Computed values

Zn₄Se₃S (R3m), (112̄0) face; r²SCAN; specific surface energy: 0.43 J m-2